DFT results

LC-ωPBE-D3(BJ)/SMD//B3LYP-D4 run on Si-Si scission by HF(aq) (Si model cluster: Si(SiH3)2(OH)-SiH3), no further explicit waters, etchant at 1 mol/L, direct path with no adduct (remark: this method missed its lab check) finished: Gibbs free energy barrier at 25 °C (largest rise from the reactants or any preceding minimum) = 165.7 kJ/mol, lg(k/s⁻¹) per bond from Eyring theory at 25 °C and c(etchant) = 1 mol/L = -16.2
ωB97M-V/SMD//B3LYP-D4 run on aqueous cleavage of the Si-O bond of Si(CH3)3-OSi(OH)3 (a cluster model of a silylated oxide or low-k film) by H2SO4, 3 further explicit waters, etchant at 1 mol/L, its parts already together, direct path with no adduct (remark: this method missed its lab check) finished: Gibbs free energy barrier at 25 °C (largest rise from the reactants or any preceding minimum) = 95.0 kJ/mol, log10 of the pseudo-first-order Eyring rate constant per bond in s⁻¹ at 25 °C and 1 mol/L preassociated etchant = -3.9
r2SCAN-D4/SMD//B3LYP-D4 run on Si-O bond-breaking step in the hydrolysis of Hf silicate by liquid water (cluster model Si(OH)3-OHf(OH)3), 3 further explicit waters, in pure water, associative path (remark: this method missed its lab check; the metal has fewer neighbors than in many solids, so may react far more easily than its film; the metal may hold too few waters; forms with a further bridge, which can be much lower, were left out) finished: Gibbs free energy barrier at 25 °C (largest rise from the reactants or any preceding minimum) = 70.4 kJ/mol, lg(k/s⁻¹) per bond from Eyring theory in pure H2O at 25 °C = 0.5
ωB97M-V/SMD//B3LYP-D4 run on the aqueous cleavage of the Ge-Ge bond of GeH2(GeH3)-GeH3 (a cluster model of germanium) by OH⁻ with N(CH3)4⁺, 3 further explicit waters, etchant at 1 mol/L, its parts already together, direct path with no adduct (remark: this method missed its lab check; ωB97M-V's barriers for Ge and SiGe are far above those from measured etch rates) finished: Gibbs free energy barrier at 25 °C (largest rise from the reactants or any preceding minimum) = 100.5 kJ/mol, log10 of the pseudo-first-order Eyring rate constant per bond in s⁻¹ at 25 °C and 1 mol/L preassociated etchant = -4.8
LC-ωPBE-D3(BJ)/SMD//B3LYP-D4 run on Si-C bond-breaking step in the aqueous etch of SiF3-CH3 (cluster model of an organosilicate low-k dielectric) by water aided by ethylenediamine, 3 further explicit waters, etchant at 1 mol/L, associative path (remark: this method missed its lab check) finished: Gibbs free energy barrier at 25 °C (largest rise from the reactants or any preceding minimum) = 141.7 kJ/mol, lg(k/s⁻¹) per bond from Eyring theory at 25 °C and c(etchant) = 1 mol/L = -12.0
ωB97M-V/SMD//B3LYP-D4 run on In–N bond cleavage in In(OH)2(H2O)-NHIn(OH)2(H2O) (a cluster model of InN) by HF together with H3O⁺ in aqueous solution, 3 further explicit waters, etchant at 1 mol/L, its parts already together, a path on which the metal first binds the new group (remark: this method missed its lab check; the metal has fewer neighbors than in many solids, so may react far more easily than its film; the metal may hold too few waters; ωB97M-V's barriers on metals are below measured ones; forms with a further bridge, which can be much lower, were left out) finished: Gibbs free energy barrier at 25 °C (largest rise from the reactants or any preceding minimum) = 69.7 kJ/mol, log10 of the pseudo-first-order Eyring rate constant per bond in s⁻¹ at 25 °C and 1 mol/L preassociated etchant = 0.6
ωB97M-V/SMD//B3LYP-D4 run on Si-H oxidation in Si(GeH3)(SiH3)2-H (SiGe model cluster) by CH3COOOH(aq), 3 further explicit waters, etchant at 1 mol/L, one-step oxidation (remark: this method missed its lab check; B3LYP-D4 and ωB97M-V disagree, so the saddle may be misplaced; probably too high, as this functional overestimates saddles with a long O-O bond) finished: Gibbs free energy barrier at 25 °C (largest rise from the reactants or any preceding minimum) = 144.0 kJ/mol, lg(k/s⁻¹) per bond from Eyring theory at 25 °C and c(etchant) = 1 mol/L = -12.4, decimal logarithm of the second-order Eyring rate coefficient per bond in dm³ mol⁻¹ s⁻¹ at 25 °C and infinite dilution = -12.4
ωB97M-V/C-PCM//B3LYP-D4 run on F⁻-induced Ge–O bond scission in the GeO2 model cluster GeCl(OH)2-OGeH3 in water, 3 further explicit waters, etchant at 1 mol/L, associative path (remark: this method missed its lab check) finished: Gibbs free energy barrier at 25 °C (largest rise from the reactants or any preceding minimum) = 57.4 kJ/mol, lg(k/s⁻¹) per bond from Eyring theory at 25 °C and c(etchant) = 1 mol/L = 2.7
ωB97M-V/C-PCM//B3LYP-D4 run on Si–N bond rupture upon H2SO4 attack on the silicon nitride model compound Si(OH)3-NH2 in aqueous media, 3 further explicit waters, etchant at 1 mol/L, its parts already together, associative path (remark: this method missed its lab check; ωB97M-V's Si-N barriers are far below those from measured etch rates) finished: Gibbs free energy barrier at 25 °C (largest rise from the reactants or any preceding minimum) = 15.3 kJ/mol, log10 of the pseudo-first-order Eyring rate constant per bond in s⁻¹ at 25 °C and 1 mol/L preassociated etchant = 10.1
ωB97M-V/C-PCM//B3LYP-D4 run on hydrolytic Si–O scission aided by NH3(aq) in the Si(CH3)3-OSiH3 cluster representing a low-k SiCOH dielectric, 3 further explicit waters, etchant at 1 mol/L, an alternative to the lowest path found, associative path (remark: this method missed its lab check) finished: Gibbs free energy barrier at 25 °C (largest rise from the reactants or any preceding minimum) = 103.2 kJ/mol
PBE0-D3(BJ)/SMD//B3LYP-D4 run on Si-O bond breaking by NH2O⁻(aq) in SiO2 modeled as a Si(OSiH3)2F-OSiH3 cluster, 3 further explicit waters, etchant at 1 mol/L, an alternative to the lowest path found, associative path (remark: this method missed its lab check) finished: Gibbs free energy barrier at 25 °C (largest rise from the reactants or any preceding minimum) = 56.4 kJ/mol
PBE0-D3(BJ)/SMD//B3LYP-D4 run on In-P bond breaking by HF2⁻(aq) in InP modeled as an In(OH)2(H2O)-PH2 cluster, 3 further explicit waters, etchant at 1 mol/L, a path on which the metal first binds the new group (remark: this method missed its lab check; the metal has fewer neighbors than in many solids, so may react far more easily than its film; the metal may hold too few waters; ωB97M-V's barriers on metals are below measured ones) finished: ΔG‡(25 °C, largest rise from reactants or any earlier minimum, incl. off-path) = 71.1 kJ/mol, lg(k/s⁻¹) per bond from Eyring theory at 25 °C and c(etchant) = 1 mol/L = 0.3
r2SCAN-D4/SMD//B3LYP-D4 run on Sn-O bond breaking by H2PO4⁻(aq) in SnO2 modeled as a Sn(OH)3-OSn(OH)3 cluster, 3 further explicit waters, etchant at 1 mol/L, a path on which the metal first binds the new group (remark: this method missed its lab check; the metal has fewer neighbors than in many solids, so may react far more easily than its film; the metal may hold too few waters; ωB97M-V's barriers on metals are below measured ones; forms with a further bridge, which can be much lower, were left out) finished: Gibbs free energy barrier at 25 °C (largest rise from the reactants or any preceding minimum) = 39.6 kJ/mol, lg(k/s⁻¹) per bond from Eyring theory at 25 °C and c(etchant) = 1 mol/L = 5.9
DLPNO-CCSD(T)/CBS//B3LYP-D4 plus ωB97M-V/SMD solvation run on H3O⁺-promoted acid hydrolysis of the Si-Cl bond of the halogen-etched Si model cluster Si(SiH3)3-Cl in water, 3 further explicit waters, etchant at 1 mol/L, associative path (remark: this method missed its lab check; probably too high, as the hydronium must stay beside the bond) finished: Gibbs free energy barrier at 25 °C (largest rise from the reactants or any preceding minimum) = 92.9 kJ/mol, lg(k/s⁻¹) per bond from Eyring theory at 25 °C and c(etchant) = 1 mol/L = -3.5
r2SCAN-D4/SMD//B3LYP-D4 run on the aqueous cleavage of the Sc-O bond of Sc(OH)F(H2O)-OSc(OH)2(H2O) (a cluster model of Sc2O3) by HCl, 3 further explicit waters, etchant at 1 mol/L, its parts already together, an alternative to the lowest path found, a path on which the metal first binds the new group (remark: this method missed its lab check; the vibrations don't confirm a saddle; the metal has fewer neighbors than in many solids, so may react far more easily than its film; the metal may hold too few waters; ωB97M-V's barriers on metals are below measured ones; forms with a further bridge, which can be much lower, were left out) finished: Gibbs free energy barrier at 25 °C (largest rise from the reactants or any preceding minimum) = 56.5 kJ/mol
ωB97M-V/SMD//B3LYP-D4 run on aqueous Si(OH)3-CH2SiH3 + H2O reaction (Si–C cleavage, cluster model of SiC or SiCO), 1 further explicit water, in pure water, an alternative to the lowest path found, dissociative path (remark: this method missed its lab check; rough, as a constrained structure stands in for a saddle) finished: Gibbs free energy barrier at 25 °C (largest rise from the reactants or any preceding minimum) = 216.0 kJ/mol